Computed values

Ag1 Ge1 P3 Si1 (#8); HSE06 with spin–orbit coupling; undoped Seebeck coefficient (best conducting, 300 K): -120 μV/K; undoped Seebeck coefficient (best conducting, 600 K): -95 μV/K; undoped Seebeck coefficient (best conducting, 900 K): -87 μV/K; undoped Seebeck coefficient (second, 300 K): -432 μV/K; undoped Seebeck coefficient (second, 600 K): -237 μV/K; undoped Seebeck coefficient (second, 900 K): -170 μV/K
Ca3 O3 S4 V2 (#173); r²SCAN (remark: may be too low, without LO-TO splitting); highest phonon frequency: 850 cm-1
SrCa4P8 (C2/m); r²SCAN; strongest infrared line: 441 cm-1; strongest infrared line's intensity: 1232 km/mol; total infrared intensity: 6846 km/mol; highest polar longitudinal frequency: 493 cm-1
lithium tartrate (#9); r²SCAN; refractive indices for light polarised (at θ = 18° from z and φ = 180° from x): 1.500; refractive indices for light polarised (along b): 1.567; refractive indices for light polarised (at θ = 72° from z and φ = 0° from x): 1.612
Al2 O4 Sn1 (#40); r²SCAN; mean phonon frequency (Al): 475 cm-1; mean phonon frequency (Sn): 124 cm-1; mean phonon frequency (O): 469 cm-1
Cu2ZnGeTe4 (I-4); HSE06 with spin–orbit coupling; undoped Seebeck coefficient with scattering by density of states (300 K): -260 μV/K; undoped Seebeck coefficient with scattering by density of states (600 K): -135 μV/K; undoped Seebeck coefficient with scattering by density of states (900 K): -78 μV/K
Ba1 Ge3 O10 Sc2 (#11); r²SCAN; electronic permittivity: 3.53; ionic permittivity: 8.36; refractive index: 1.88; birefringence: 0.059; reflectance below the gap: 0.093; electronic polarisability: 23.2 Å³ per formula unit
Cl4 K1 Tl1 (#88); r2SCAN and r2SCAN+rVV10; highest polar longitudinal frequency: 300 cm-1
zinc orthostannate (#91); r²SCAN (remark: signs depend on the cell's orientation); Pockels coefficient (r41): 0.05 pm/V
B2 S2 Se1 (#109); r²SCAN; mean longitudinal polar phonon: 74 meV
Cr1 Rb1 Se2 (#160), at 600 K; r²SCAN; frequency below which heat is carried (50%): 60 cm-1; frequency below which heat is carried (90%): 130 cm-1
delafossite AgRhO$_2$, conduction-band electrons; HSE06 with spin–orbit coupling; Seebeck coefficient at 900 K (doping 1e+18 per cm³): -712 μV/K; Seebeck coefficient at 900 K (doping 1e+19 per cm³): -514 μV/K; Seebeck coefficient at 900 K (doping 1e+20 per cm³): -318 μV/K; Seebeck coefficient at 900 K (doping 1e+21 per cm³): -140 μV/K
HfPdAs (P-62m); PBEsol with spin–orbit coupling; superconducting temperature at other mu star (0.10): 2.3 K; superconducting temperature at other mu star (0.16): 0.91 K
anti-K2NiF4-type Ca$_4$As$_2$O, conduction-band electrons; HSE06 with spin–orbit coupling; highest power factor over relaxation time (300 K): 2.8 ×10¹⁰ W/(m K² s); highest power factor over relaxation time (600 K): 7.0 ×10¹⁰ W/(m K² s); highest power factor over relaxation time (900 K): 15 ×10¹⁰ W/(m K² s)
Co2(TeO3)Cl2 (P21/m); r2SCAN+U+rVV10; highest phonon frequency: 786 cm-1; highest longitudinal phonon frequency at gamma: 786 cm-1; mean phonon frequency: 277 cm-1; Debye temperature of the mean phonon frequency: 531 K; widest phonon gap: 48 cm-1; zero point energy: 51.5 meV/atom
strontium nitrate (#43); r²SCAN; electron Frohlich coupling: 13.5; hole Frohlich coupling: 18.6; mean longitudinal polar phonon: 28 meV
Ca2LaSbO6 (P21/c), electrons; HSE06 with spin–orbit coupling; Seebeck coefficient at 300 K (doping 1e+18 per cm³): -467 μV/K; Seebeck coefficient at 300 K (doping 1e+19 per cm³): -273 μV/K; Seebeck coefficient at 300 K (doping 1e+20 per cm³): -113 μV/K; Seebeck coefficient at 300 K (doping 1e+21 per cm³): -63 μV/K
Ba2 O8 Sr1 V2 (#160); r²SCAN (remark: has imaginary modes); electronic permittivity: 3.66; refractive index: 1.91; birefringence: 0.007; reflectance below the gap: 0.098; electronic polarisability: 22.2 Å³ per formula unit; highest polar longitudinal frequency: 935 cm-1
Cu4 In1 Sc1 (#216), valence-band holes; r2SCAN with spin–orbit coupling (remark: The undoped crystal's own electrons and holes change the coefficient by 10 μV/K or more up to 10²¹ per cm³ at 300 K, up to 10²¹ at 600 K and up to 10²¹ at 900 K, and the second set's often at heavier doping and lower temperature too. Those values hang on the overlap, and on giving electrons and holes the same relaxation time. r2SCAN can close a real gap. HSE06 gives these bands no gap); Seebeck coefficient at 300 K (doping 1e+18 per cm³): 19 μV/K; Seebeck coefficient at 300 K (doping 1e+19 per cm³): 20 μV/K; Seebeck coefficient at 300 K (doping 1e+20 per cm³): 28 μV/K; Seebeck coefficient at 300 K (doping 1e+21 per cm³): 44 μV/K
Au3 C6 Co1 K1 N6 (#149); r2SCAN and HSE06; electronic permittivity: 3.34; ionic permittivity: 1.10; refractive index: 1.83; birefringence: 0.001; reflectance below the gap: 0.086; electronic polarisability: 32.6 Å³ per formula unit
K1 P3 Zn4 (#166); r²SCAN; nearest neighbours (Zn–P): 2.35 Å; nearest neighbours (K–P): 3.29 Å
Mo1 O6 Sr2 Yb1 (#14); r2SCAN+U; energy of formation: -3.00 eV/atom
Zn(O2)F2 (P2/c); r2SCAN+rVV10; calculated least direct gap: 2.94 eV
Ga1 N4 Ta1 Zn2 (#31); r²SCAN; strongest infrared line: 642 cm-1; strongest infrared line's intensity: 1881 km/mol; total infrared intensity: 7865 km/mol; highest polar longitudinal frequency: 825 cm-1